With GGA-PBEsol, we obtain for the band of the O-H stretch of OH bonded to three Zn (3 modes per cell) at the reacting site before the step O-H* + HfCl4 → O-HfCl3* + HCl on hydroxylated (0001) surface of wurtzite ZnO with 5.6 bridging OH groups per nm² (1.1 nm² per periodic cell) (remark: not checked against measurements; the slab has an unscreened polarization field) an IIR per cell (E ⊥ surface) of 4.9 km/mol.
Calculations on the band of the O-H stretch of OH bonded to Hf (one mode per cell) at the reacting site before the step O-H* + Si(nPr)Cl3 → O-Si(nPr)Cl2* + HCl on hydroxylated m-HfO2(-111) surface (OH coverage: 2.3 nm⁻² terminal, 2.3 nm⁻² bridging) (1.3 nm² per periodic cell) with rev-vdW-DF2 (remark: not checked against measurements) yield an IIR per cell (E ⊥ surface) of 12 km/mol.
With rev-vdW-DF2, we obtain for the band of the C-O stretch of CO bonded to Ru (the lower in wavenumber of 2 such; one mode per cell) at the reacting site after the step Ru(chd)(CO)3 → Ru(chd)(CO)2* + CO (chd = 1,3-cyclohexadiene) on β-Si3N4(0001) surface terminated with 6.0 NH2 and 6.0 NH per nm² (1.5 nm² per periodic cell) (remark: not checked against measurements; the product may have lower forms) an IIR per cell (E ⊥ surface) of 0.4 km/mol.
With r²SCAN+rVV10, we obtain for the band of the Si-O stretch of OH bonded to Si (mixed with the bend of OH bonded to Si; motion of the slab's own bonds; 5 modes per cell) at the reacting site before the step O-SiMe3* + MoO2Cl2 → O-MoO2Cl* + SiMe3Cl (earlier: SiMe3(NMe2) binds at O-H and loses NMe2 as HNMe2) on OH-terminated α-cristobalite SiO2(101) with 4.9 single Si-OH groups per nm² (1.6 nm² per periodic cell) (remark: not checked against measurements) an IIR per cell (E ⊥ surface) of 430 km/mol.
With rev-vdW-DF2, we obtain for the band of the Si-Cl stretch of Cl bonded to Si (one mode per cell) on Si(111) slab with a single Cl atom adsorbed on every top-layer atom (1.2 nm² per periodic cell) (remark: not checked against measurements) an IIR per cell (E ⊥ surface) of 70 km/mol.
With GGA-PBEsol, we obtain for the band of the O-H stretch of hydrogen-bonded OH bonded to Ga and In (one mode per cell) at the reacting site after the step O-GaMe2* + H2O → O-GaMe(OH)* + CH4 (earlier: GaMe3 binds at O-H and loses Me as CH4) on InGaZnO4 (amorphous, surface OH: 6.9 nm⁻²) (1.2 nm² per periodic cell) (remark: not checked against measurements; one small patch, and a learned potential made the glass; the product may have lower forms) an IIR per cell (E ⊥ surface) of 4.8 km/mol.
Calculations on the band of the torsion of CH3 bonded to N (mixed with the skeletal bend at N bonded to two C, Hf and Ru; rock of CH3 bonded to N; the higher in wavenumber of 2 such; one mode per cell) at the reacting site after the step Hf(NMe2)4 → Hf(NMe2)3* + NMe2* on clean Ru(0001) surface (1.0 nm² per periodic cell) with rev-vdW-DF2 (remark: not checked against measurements; the product may have lower forms) yield an IIR per cell (E ⊥ surface) of 0.7 km/mol.
Calculations on the band of the Al-O stretch of OH bonded to two Al (one mode per cell) at the reacting site after the step O-SiMe3* + AlMe3 → O-AlMe2* + SiMe4 (earlier: SiMe3(NMe2) binds at O-H and loses NMe2 as HNMe2) on α-Al2O3(0001) (hydroxylated, bridging OH: 15.3 nm⁻²) (1.4 nm² per periodic cell) with GGA-PBEsol (remark: not checked against measurements; the product may have lower forms; less sure, as it couples to atoms that were held; rough, from few k-points) yield an infrared intensity per cell, sum of the two in-plane polarizations of 400 km/mol.
Calculations on the band of the antisymmetric Mo-Cl stretch of Cl bonded to Mo and W (one mode per cell) at the reacting site before the step MoCl4* → MoCl3* + Cl* (earlier: MoCl5 dissociates at its bond to Cl) on clean W(110) surface (1.1 nm² per periodic cell) with GGA-PBEsol (remark: not checked against measurements) yield an IIR per cell (E ⊥ surface) of 0.0 km/mol.
With r²SCAN+rVV10, we obtain for the band of the rock of CH3 bonded to N (the 3rd highest in wavenumber of 3 such; one mode per cell) at the reacting site before the step SiMe3* → SiMe2* + Me* (earlier: SiMe3(NMe2) dissociates at its bond to NMe2) on clean Ir(111) surface (1.0 nm² per periodic cell) (remark: not checked against measurements) an IIR per cell (E ⊥ surface) of 0.0 km/mol.
With GGA-PBEsol, we obtain for the band of the umbrella of CH3 bonded to N (mixed with the antisymmetric deformation of CH3 bonded to Mo and Si; 2 modes per cell) at the reacting site after the step SiMe3(NMe2) → SiMe3* + NMe2* on clean Mo(110) surface (1.1 nm² per periodic cell) (remark: not checked against measurements; the product may have lower forms) an IIR per cell (E ⊥ surface) of 1.2 km/mol.
With r²SCAN+rVV10, we obtain for the band of the skeletal bend at N bonded to two C, Ge and Hf (mixed with the Ge-N stretch of N bonded to two C, Ge and Hf; skeletal bend at Hf bonded to two Ge and three N; one mode per cell) at the reacting site after the step Hf(NMe2)4 → Hf(NMe2)3* + NMe2* on bare Ge(100), with buckled dimers (p(2×2)) (1.3 nm² cell) (remark: not checked against measurements; the product may have lower forms) an IIR per cell (E ⊥ surface) of 3.0 km/mol.
With r²SCAN+rVV10, we obtain for the band of the symmetric N-H stretch of weakly hydrogen-bonded NH2 bonded to Al (2 modes per cell) at the reacting site before the step N-H* + SiMe3(NMe2) → N-SiMe3* + HNMe2 on AlN(10-10) passivated with one NH2 group on every outermost Al and one H atom on every outermost N (0.9 nm² per periodic cell) (remark: not checked against measurements) an IIR per cell (E ⊥ surface) of 0.3 km/mol.
Calculations on the band of the wag of SH2 bonded to Zn (mixed with the rock of SH2 bonded to Zn; the higher in wavenumber of 2 such; one mode per cell) at the reacting site before the step S-H* + HfCl4 → S-HfCl3* + HCl on zinc-blende ZnS(110) with 1 ML of H2S (one per surface Zn), one-third dissociated into SH and H (1.2 nm² per periodic cell) with rev-vdW-DF2 (remark: not checked against measurements) yield an IIR per cell (E ⊥ surface) of 0.1 km/mol.
With r²SCAN+rVV10, we obtain for the band of the antisymmetric C-H stretch of CH3 bonded to N (2 modes per cell) at the reacting site after the step SiMe3(NMe2) → SiMe3* + NMe2* on bare InAs(110) surface (1.6 nm² per periodic cell) (remark: not checked against measurements; the product may have lower forms) an IIR per cell (E ⊥ surface) of 7.2 km/mol.
With GGA-PBEsol, we obtain for the band of the symmetric C-H stretch of CH3 bonded to Zn (one mode per cell) at the reacting site after the step Zn(CH3)2(g) + H* → ZnCH3* + CH4(g) (at a surface P atom; with one H on each dimer) on In0.5Ga0.5P(001)(2×2)-H (1.3 nm² per periodic cell) (remark: not checked against measurements; the product may have lower forms) an IIR per cell (E ⊥ surface) of 5.2 km/mol.